DFT results

Mg3Rh3Ge (#166)
functional: OFR2
electronic density of states near the Fermi level (within about 0.4 eV): 0.224 states/eV per atom

Ge6Si3C (#119), N dopant on a C site (N_C), 1/5 substitution
functional: HSE06
electronic density of states near the Fermi level (within about 0.4 eV): 0.065 states/eV per atom

PdPtSe4 (#14)
functional: LDA
electronic density of states near the Fermi level (within about 0.4 eV): 0.580 states/eV per atom

V2CuAl (#123), Ni dopant on a Cu site (Ni_Cu), 1/8 substitution
functional: BEEF-vdW
electronic density of states near the Fermi level (within about 0.4 eV): 0.918 states/eV per atom